DFT results

Formula & Symmetry & Case & Method & Seebeck coefficient α at 300 K for 10¹⁹ cm⁻³ electron doping with relaxation time τ ∝ 1/DOS [μV K⁻¹] & p-type Seebeck coefficient S (10¹⁹ cm⁻³, 300 K, DOS-proportional scattering) [μV K⁻¹] \\
\hline
Sc2CO & R-3m & temperature: 300, bands: hse06, doping: 19 & Boltzmann transport with scattering in proportion to the density of states (r2SCAN's bands fitted to HSE06's, with spin-orbit coupling) & -212 & 251 \\
triclinic CuAg$_3$Si$_2$Te$_6$ & P1, no. 1 & temperature: 300, bands: hse06, doping: 19 & Boltzmann transport with scattering in proportion to the density of states (r2SCAN's bands fitted to HSE06's, with spin-orbit coupling) & -31 & 118 \\
tetragonal SnBaGeSbAs & P4$_2$, no. 77 & temperature: 300, bands: hse06, doping: 19 & Boltzmann transport with scattering in proportion to the density of states (r2SCAN's bands fitted to HSE06's, with spin-orbit coupling) & -209 & 97 \\